{"compound": "La3Ni2S6", "space_group": "I4/mmm, no. 139", "system": "biaxially strained by +2.4% in the (001) plane", "method": "DFT (PBEsol)", "V/N [Å3/atom]": 21.6}